First-principles data

solid Al2(C5H9O2)2(C4H9)4 (C5H9O2 has SMILES [O-]CC1CCCO1, C4H9 has SMILES [CH2-]C(C)C), molecular crystal, space group P-1, Z = 1 in the primitive cell by rev-vdW-DF2 -> mean Al–O bond distance 2.009 Å, mean Al–C bond distance 1.998 Å, closest approach of hydrogen atoms in different molecules 2.10 Å, closest intermolecular C···H contact 2.87 Å, closest approach of carbon atoms in different molecules 3.62 Å